- Hf$_2$Ge$_2$SeS in P4mm: LDA energy of mixing from HfGeSe and HfGeS in the P4/nmm structure 12.96 meV/atom